| compound | space group | case | theory | surface energy [J/m^2] |
|---|---|---|---|---|
| BaMo₂(P₂O₇)₂ | C2/c | (010) facet, terminated by 2 O (out of 6 O) over a half-occupied layer of Ba, 2 P, 4 O (out of 6 O) and 2 O | r2SCAN+U | 0.79 |
| Sr₂Ta₂O₇ | Cmcm | (010) facet, terminated by Sr over 2 O | r2SCAN meta-GGA | 0.59 |
| Li₂Tm₃Ge₃ | Cmcm | (100) facet, terminated by Li₂Tm₃Ge₃ over Li₂Tm₃Ge₃ | r2SCAN meta-GGA | 1.49 |
| ScCr₆Ge₆ | Amm2 | (100) facet, terminated by a half-occupied layer of Ge over Ge | r2SCAN meta-GGA | 1.39 |
| Ti₆ON₂ | P-31m | (10-10) facet, terminated by a half-occupied layer of Ti₂O over Ti₂N | r2SCAN meta-GGA | 2.45 |
| C14 YMg₂ | P6₃/mmc | (10-10) facet, terminated by Y₂Mg over 2 Mg | r2SCAN meta-GGA | 0.97 |
| betaI-Li₂CoSiO₄ | - | (100) facet, terminated by LiCoO₂ over SiO | r2SCAN+U | 1.00 |
| CsNbB₂O₆ | Pmn2₁ | (110) facet, terminated by a half-occupied layer of O over B, a half-occupied layer of O and O | r2SCAN meta-GGA | 0.75 |
| Pt₃Ge | C2/m | (110) facet, terminated by Pt₂Ge over Pt | r2SCAN meta-GGA | 1.34 |
| CdZnS₂ | I-42d | (110) facet, terminated by S over CdZn | r2SCAN meta-GGA | 0.50 |
| PbPtF₆ | R-3m | (10-10) facet, terminated by F over 2 F and PbPt | r2SCAN meta-GGA | 0.25 |
| Bi₂O₂(SO₄) | C2/c | (110) facet, terminated by O (out of 5 O) over O (out of OS), S (out of OS), 4 O (out of 5 O) and Bi | r2SCAN meta-GGA | 0.48 |
| Sc₄ZrN₅ | Immm | (011) facet, terminated by a half-occupied layer of N over Sc, N, Sc, N and Zr | r2SCAN meta-GGA | 2.09 |
| Hf₂AsSe₂ | R-3m | (0001) facet, terminated by Se over Hf | r2SCAN+rVV10 | 0.18 |
| Ba4CaS5 | R-3m | (10-17) surface, ending in half a plane of Ca over S | r2SCAN+rVV10 | 0.61 |
| Sr₃Al₂NbO₉ | P-3m1 | (10-10) facet, terminated by a half-occupied layer of O over SrAlO, 2 O and SrNbO | r2SCAN meta-GGA | 1.10 |